RPBE predicts that scandium at the [11̄0] tilt Σ11 (113) symmetric coincidence-site-lattice grain boundary in FCC Ir (one solute per 0.86 nm² of boundary area) (remark: the same calculation in r2SCAN missed its lab check) has a segregation energy from a substitutional site in bulk Ir (negative if bound) (most stable site) of -0.29 eV.